Calculated properties

PBEsol on rescaled r2SCAN geometries predicts that a C interstitial defect (C_i) in TiAlN2 in #141 (C takes a site of N and pushes that atom out, under 1 bar each of CH4 and H2, if no compound forms) (remark: not checked against measurements) has a base-10 logarithm of the solid solubility of carbon at 100 °C in atoms per matrix atom of -73.5, a base-10 logarithm of the solid solubility of carbon at 400 °C in atoms per matrix atom of -38.5 and a base-10 logarithm of the solid solubility of carbon at 800 °C in atoms per matrix atom of -22.0.